Simulation summary

[rev-vdW-DF2] atomic F adsorbed on Si-terminated PtSi(011) (axes b < a < c) precovered with 5.1 F per nm², surface cell area 1.58 nm² (remark: the surface itself rearranges): closest F(ads)–Si(surf) contact = 1.59 angstrom